Simulation summary

crystal  symmetry  functional  average DOS within approximately ±0.4 eV of the Fermi level [states/eV per atom]
trigonal WSiC2  P3m1  r2SCAN+D3(BJ)-ATM  0.354
orthorhombic Ba2LaAg3O7  Pmmm  revPBE  0.276